r²SCAN+rVV10 predicts that the reaction Ru(EtCp)2 → C14H17Ru* + H* (by C-H scission; Ru(EtCp)2 = bis(ethylcyclopentadienyl)ruthenium) at a full inhibitor layer of trichloro(propyl)silane (bound by Si(nPr)Cl3 → SiC3H7Cl* + 2 Cl*; 1.3 per nm²), less one molecule per cell, on bare (0001) face of ruthenium (1.57 nm² cell) has a reacting C-H distance at the transition state of 1.55 Å, a reacting H-Ru distance at the transition state of 1.76 Å and a reacting C-Ru distance at the transition state of 2.08 Å.